First-principles data

DFT (PBEsol) run on α-cristobalite SiO₂(101) surface with 4.9 single silanol groups per nm², band of the O-H stretch of weakly hydrogen-bonded OH bonded to Si (the lower in wavenumber of 2 such; 2 modes per cell) at the reacting site before the step O-SiMe3* + Si2Cl6 → O-Si(SiCl3)Cl2* + SiMe3Cl (earlier: SiMe3(NMe2) binds at O-H and loses NMe2 as HNMe2; SiCl3 = trichlorosilyl), computational cell 1.6 nm² in area (remark: such values missed their lab check in r2SCAN+rVV10) finished: harmonic freq. (intensity-weighted avg.) = 3491 cm⁻¹